Computed values

With rev-vdW-DF2, we obtain for AuNb2 (space group P4/nmm, #129) an E_form of -0.1 eV atom⁻¹.

With r2SCAN+rVV10, we obtain for AlKTa4Te4 (space group C222, #21) an E_form of -0.5 eV atom⁻¹.

With r2SCAN, we obtain for Co4NZn2 (space group Cmmm, #65) an E_form of 0.0 eV atom⁻¹.

Calculations on Cu3GeSi2Zr3 (space group Fmmm, #69) with r2SCAN yield an E_form of -0.7 eV atom⁻¹.